1. MgHfZrZn in P4mm, No. 99: PBEsol product of resistivity and electron mean free path in the ab plane 10.45 10⁻¹⁶ Ω m², ρλ figure of merit for c-axis transport 28.56 10⁻¹⁶ Ω m², Poisson's ratio νH in the Hill approximation 0.274, polycrystalline longitudinal sound velocity 4.237 km s⁻¹, transverse acoustic velocity vT in polycrystalline form 2.363 km s⁻¹, θD from the mean sound velocity 290.2 K
2. MgHfO3 in R-3: HSE06 frequency of the highest optical mode at Γ in the computed cell 676.2 cm⁻¹